r²SCAN+rVV10 predicts that La4GeAsI2 (P2/m) has a colour CIELAB (L*) of 56, a colour CIELAB (a*) of 1, a colour CIELAB (b*) of -8 and a colour CIELAB (C*) of 8. r²SCAN+rVV10 predicts that CH6N6O (P21/c) has a mean Bader charge (C) of 1.85 e, a mean Bader charge (H) of 0.48 e, a mean Bader charge (O) of -1.29 e and a mean Bader charge (N) of -0.57 e. r²SCAN gives V2Ru3Ge2 (R3m) a bulk over shear modulus of 2.41, a longitudinal sound speed of 6.28 km/s, a transverse sound speed of 3.25 km/s, a mean sound speed of 3.63 km/s, a Debye temperature of 444 K and a minimum lattice thermal conductivity of 1.2 W/(m K). r²SCAN predicts that La2Pd8Sb (Amm2) has a states at Fermi level with spin-orbit coupling of 0.38 per eV per atom. r²SCAN gives Hf3Zr5N8 (R-3m) a shear modulus of 161 GPa, a Young's modulus of 403 GPa, a Poisson ratio of 0.25, a density of 9.63 g/cm³, a hydrostatic bulk modulus of 268 GPa and a universal anisotropy index of 0.42. r²SCAN gives Y3PdCd3Ge2 (P-62m) a field gradient Vzz (Y) of 2.05 ×10²¹ V/m², a field gradient's asymmetry (Y) of 0.66, a field gradient Vzz (Pd) of 3.17 ×10²¹ V/m², a field gradient's asymmetry (Pd) of 0.00, a quadrupole coupling size (Pd) of 50.5 MHz and a highest NQR line (Pd) of 15.2 MHz. r²SCAN gives Pd5Sb2Se2 (C2/m) a mean Bader charge (Pd) of -0.12 e, a mean Bader charge (Sb) of 0.56 e and a mean Bader charge (Se) of -0.26 e. r²SCAN gives La4CO2S (P2/m) a mean Bader basin volume (La) of 21.4 Å³, a mean Bader basin volume (C) of 20.5 Å³, a mean Bader basin volume (O) of 15.1 Å³ and a mean Bader basin volume (S) of 24.9 Å³. r²SCAN+rVV10 shifted to the HSE06 gap gives C5H3AgBrNO3S (C2/c) a refractive index at 589 nm (along b) of 1.86, a refractive index at 589 nm (along a) of 1.88 and a refractive index at 589 nm (perpendicular to the ab plane) of 1.93. r²SCAN predicts that AgCoS2 (P63/mmc) has a gap slope with pressure of -17.3 meV/GPa, a computed gap slope with log volume of 1.68 eV, a computed least direct gap slope with log volume of 0.61 eV and a hydrostatic bulk modulus of 97.3 GPa. r²SCAN predicts that Pd15AgSn4 (P4/mmm) has an interband ε2 (3 eV) of 11 and an interband ε2 (5 eV) of 5.5. r²SCAN+rVV10 predicts that Cs2RuCl5F (I4mm) has an electrons per atom (filled shells, F 2p) of 5.5 and a band centre from the valence band top (filled shells, F 2p) of -4.56 eV. r²SCAN gives SrIrSbO6 (P-31c) a mean Bader basin volume (Sr) of 17.9 Å³, a mean Bader basin volume (Ir) of 11.6 Å³, a mean Bader basin volume (Sb) of 9.3 Å³ and a mean Bader basin volume (O) of 15.1 Å³. r²SCAN+rVV10 shifted to the HSE06 gap gives Cs3CeBi2Se6 (C2/m) a refractive index at 589 nm (perpendicular to the ab plane) of 2.43, a refractive index at 589 nm (along b) of 2.61 and a refractive index at 589 nm (along a) of 2.61. r²SCAN gives SrBiO2(NO3) (Cm) an electrons per atom (filled shells, Bi 6s) of 1.6, a band centre from the valence band top (filled shells, Bi 6s) of -8.19 eV, an electrons per atom (filled shells, Bi 6p) of 1.5, a band centre from the valence band top (filled shells, Bi 6p) of -2.88 eV, an electrons per atom (filled shells, N 2p) of 1.8 and a band centre from the valence band top (filled shells, N 2p) of -9.16 eV. r²SCAN gives Na4Rh3VS8 (R-3m) an electrons per atom (filled shells, Rh 4d) of 7.8, a band centre from the valence band top (filled shells, Rh 4d) of -2.48 eV, an electrons per atom (filled shells, V 3d) of 3.6, a band centre from the valence band top (filled shells, V 3d) of -1.67 eV, an electrons per atom (filled shells, S 3p) of 4.7 and a band centre from the valence band top (filled shells, S 3p) of -3.26 eV.